Computed values

## orthorhombic KCuS (Cmcm)
DFT (PBEsol) results
electron effective mass m*: 0.14 m₀

## dimorphite (tetraarsenic trisulfide), ε_biax = -1% in the (001) plane
r2SCAN+D3(BJ) results
electron effective mass m*: 1.00 m₀

## cubic perovskite lead metastannate (Pm-3m)
r2SCAN+rVV10 results
electron effective mass m*: 0.27 m₀

## trigonal RbCaSbBr6 (P-31c)
r2SCAN meta-GGA results
electron effective mass m*: 3.60 m₀

## monoclinic K2HgCl4 (C2/m)
MS1 results
electron effective mass m*: 0.52 m₀

## tetragonal SrPbW2Se8 (I-4)
DFT (PBEsol) results
remark: doubtful: two programs disagree under PBEsol
electron effective mass m*: 1.37 m₀

## NaLi2AcSb2 (P-3m1)
WC results
electron effective mass m*: 0.33 m₀

## trigonal BaPb2Te3 (P-3m1), ε_biax = +0.5% in the (0001) plane
rMS-RPBEl results
electron effective mass m*: 0.20 m₀